Simulation summary

- P21/m MoTe2(001) on Fm-3m HfN(100), fit 2: r2SCAN+rVV10 work of interfacial separation 1.24 J m-2, closest atomic contact across the interface 2.91 angstrom, work function difference (MoTe2 minus HfN) 2.42 eV
- 2D heterostructure W0.75Mo0.25Se2/WSe2: r2SCAN+rVV10 with HSE06 band edges (remark: this method failed a lab check: barrier for holes) valence band offset ΔE_v (positive if lower in W0.75Mo0.25Se2) 0.0899 eV
- InAs(110) (F-43m) on a CuAlO2(01-12) (R-3m) substrate: r2SCAN+rVV10 with HSE06 band edges valence band offset ΔE_v (positive if lower in CuAlO2) 1.12 eV, conduction band offset ΔE_c (positive if lower in CuAlO2) -2.09 eV
- Ge2Sb2Te5(0001) (P-3m1) on a TeO3(01-12) (R-3c) substrate: r2SCAN+rVV10 with HSE06 band edges valence band offset ΔE_v (positive if lower in TeO3) 2.42 eV, conduction band offset ΔE_c (positive if lower in TeO3) -0.395 eV